Calculated properties

InBP2 (space group R3m), (11-20) facet, 7.2-Å-thick slab | PBE+D3(BJ) | E_vac − E_VBM: 4.98 eV
ZrGeTe4 (space group Cmc21), (110) facet, 3.8-Å-thick slab | r2SCAN meta-GGA | E_vac − E_VBM: 5.23 eV
CdBiO2Br (space group P21/m), (010) facet, 8.4-Å-thick slab | HSE06 hybrid DFT | E_vac − E_VBM: 7.06 eV
indium(III) phosphide, slab model of the (110) surface, roughly 8 Å in thickness, outermost P sites occupied by N | DFT (PBEsol) | E_vac − E_VBM: 4.87 eV
diamond cubic Si (space group Fd-3m), (001) surface, 8.2 Å film, hydrogen-capped | AM05 | E_vac − E_VBM: 5.08 eV
FeOCl-type hafnium chloronitride, freestanding sheet, 1 monolayer | PBE+D3(BJ) | E_vac − E_VBM: 6.16 eV
Cd3Se2Te (space group P3m1), (11-20) facet, 8.8-Å-thick slab | HSEsol | E_vac − E_VBM: 6.13 eV
ordered CdS0.75Te0.25 (space group R-3m), (11-20) facet, 7.8-Å-thick slab | DFT (PBEsol) | E_vac − E_VBM: 5.02 eV
Ga3TeSe2, freestanding sheet | DFT (PBEsol) | E_vac − E_VBM: 5.62 eV
ordered Zr0.5Ti0.5PCl, point defect Bi_{Ti} in a sheet, 1 in every 6 substituted | DFT (PBEsol) (remark: doubtful) | E_vac − E_VBM: 5.48 eV
2H-tin(IV) sulfide, freestanding sheet, 2 monolayers | r2SCAN+D3(BJ) | E_vac − E_VBM: 7.05 eV; vs lab value: SnS2 (P-3m1): ionisation energy 6.44 eV (single crystal, 300 K, slight surface contamination, possible band bending, XPS)
cotunnite lead difluoride, (001) facet, 11.5-Å-thick slab | HSE06 hybrid DFT | E_vac − E_VBM: 7.47 eV